| formula | symmetry | system | method | remark | result | expt. |
|---|---|---|---|---|---|---|
| GeSb$_{2}$Te$_{4}$ | R-3m | neutral Va$_\text{Te}$ (next to 3 Sb and 3 Te), 28-atom host supercell, chemical potentials taken from the elemental phases | DFT (PBE) | - | ΔE$_{f}$ 0.6 eV | - |
| CoNiS$_{2}$ | P-3m1 | - | DFT (PBEsol) | - | cell length a 3.359 Å; length of lattice vector c 5.058 Å; calculated density 6.106 g/cm³; avg. NN distance r$_{NN}$ 2.296 Å; smallest interatomic separation 2.276 Å | - |
| InSc$_{2}$Y$_{2}$N$_{5}$(110) | I4mm | 4.7-Å-thick slab | DFT (PBE) | - | theoretical minimum direct band gap 0.674 eV | - |
| AlAu | P2$_{1}$/m | - | DFT (PBEsol) | doubtful: it includes the strain energy of another functional's geometry | formation energy from the elements -0.4 eV per atom | AlAu (β): formation enthalpy -77.4 kJ/mol |
| Ca$_{3}$BaF$_{4}$Cl$_{4}$ | I4mm | - | WC | - | formation energy from the elements -3.4 eV per atom | - |
| half-Heusler NiScSb | F-43m | neutral Ni$_\text{Sb}$, 24-atom supercell | DFT (PBEsol) | doubtful | total spin magnetic moment of the cell 0.926 μB; maximum local spin moment 0.470 μB | - |
| Pd$_{3}$LiPt$_{6}$ | Pm | - | DFT (PBEsol) | - | volume per atom 15 Å3/atom | - |
| HfZrO4 | Pc | - | DFT (PBEsol) | - | avg. distance from Hf to its 7 NNs 2.133 Å; avg. distance from Zr to its 7 NNs 2.150 Å | - |